Within DFT (r2SCAN), ThNiAl (#189) is found to have a density of 9.10 g/cm³, an energy above competing phases of -63 meV/atom, a cohesive energy of 5.33 eV/atom and a states at Fermi level of 0.37 per eV per atom. Within PBE+U, VOF (#31) is found to have a density of 4.17 g/cm³. Experiment gives VOF (rutile, P42/mnm) a density of 4.41 g/cm³ (X-ray density, X-ray cell). Sr2LuF7 (I4mm) was studied in DFT (r2SCAN), where its density equals 5.80 g/cm³, its energy above competing phases equals 101 meV/atom and its cohesive energy equals 5.63 eV/atom. TlNiPO₄ (#33) was studied in r²SCAN+U, where its density equals 5.85 g/cm³ and its energy above competing phases equals 34 meV/atom. Within DFT (PBE), NaPt2BeB (Fdd2) is found to have a density of 9.29 g/cm³, a cohesive energy of 4.86 eV/atom and a states at Fermi level of 0.06 per eV per atom. CsBaF3 (R3c) was studied in DFT (r2SCAN), where its density equals 4.37 g/cm³, its energy above competing phases equals 60 meV/atom and its cohesive energy equals 4.66 eV/atom. Within DFT (r2SCAN), Cs2CoF6 (I4/mmm) is found to have a density of 4.13 g/cm³ and a cohesive energy of 3.84 eV/atom. K₂OsCOBr₅ (#62) was studied in r²SCAN+rVV10, where its density equals 4.31 g/cm³, its energy above competing phases equals -3 meV/atom and its cohesive energy equals 3.95 eV/atom. MnFeSb (#129) was studied in r²SCAN+rVV10, where its density equals 7.45 g/cm³, its energy above competing phases equals 113 meV/atom, its cohesive energy equals 3.77 eV/atom and its states at Fermi level equals 0.08 per eV per atom. Within r²SCAN+rVV10, paraelectric h-LuFeO₃ is found to have a density of 7.72 g/cm³ and a cohesive energy of 6.42 eV/atom. Measurements on LuFeO3 (Pnma) find a density of 8.46 g/cm³ (single crystal, X-ray density, X-ray diffraction). Within DFT (r2SCAN), NaBa₂Sn₂As₄ (#12) is found to have a density of 4.93 g/cm³, a cohesive energy of 3.28 eV/atom and a states at Fermi level of 0.313 per eV per atom. ThTi₂N₄ (#65) was studied in DFT (r2SCAN), where its density equals 7.10 g/cm³, its energy above competing phases equals 155 meV/atom, its cohesive energy equals 6.52 eV/atom and its states at Fermi level equals 0.16 per eV per atom. ZnAl₂Se₄ (#82) was studied in DFT (PBE), where its density equals 4.15 g/cm³, its energy above competing phases equals -15 meV/atom and its cohesive energy equals 3.47 eV/atom. Measurements on it find a density of 4.37 g/cm³ (direct experimental density, not x-ray). Within DFT-LDA, LiSb₃O₈ (#3) is found to have a density of 6.37 g/cm³. zinc-blende HgTe was studied in DFT (PBE), where its density equals 7.41 g/cm³, its energy above competing phases equals -175 meV/atom, its cohesive energy equals 1.47 eV/atom and its states at Fermi level equals 0.01 per eV per atom. In experiments on HgTe (F-43m), the density is 8.2 g/cm³ (300 K) and the cohesive energy is 1.64 eV per atom. Ta4W3Os2 (C2/m) was studied in DFT (PBE), where its density equals 18.43 g/cm³, its energy above competing phases equals 88 meV/atom, its cohesive energy equals 8.45 eV/atom and its states at Fermi level equals 0.54 per eV per atom. Within DFT (r2SCAN), K₂AgFeF₆ (#225) is found to have a density of 3.76 g/cm³ and a cohesive energy of 3.99 eV/atom. CsTlPbO₄ (#10) was studied in r²SCAN+rVV10, where its density equals 7.24 g/cm³, its energy above competing phases equals 13 meV/atom and its cohesive energy equals 3.65 eV/atom. Within DFT (r2SCAN), CdCoS₂ (#156) is found to have a density of 4.51 g/cm³, an energy above competing phases of 76 meV/atom and a cohesive energy of 3.51 eV/atom. Within DFT (r2SCAN), KNaSO₄ (#156) is found to have a density of 2.72 g/cm³, an energy above competing phases of 14 meV/atom and a cohesive energy of 4.32 eV/atom. Within DFT (PBE), CaPb₃N (#221) is found to have a density of 8.33 g/cm³, an energy above competing phases of 613 meV/atom, a cohesive energy of 2.87 eV/atom and a states at Fermi level of 0.60 per eV per atom. Within DFT (r2SCAN), Mn₂CoBe₃ (#194) is found to have a density of 5.50 g/cm³, a cohesive energy of 3.98 eV/atom and a states at Fermi level of 0.28 per eV per atom. Within r²SCAN+rVV10, Rb4PbO3 (Pbca) is found to have a density of 5.12 g/cm³, an energy above competing phases of -22 meV/atom and a cohesive energy of 3.23 eV/atom. Rb₃Cu₃Bi₂ (#166) was studied in r²SCAN+rVV10, where its density equals 5.74 g/cm³ and its cohesive energy equals 2.63 eV/atom.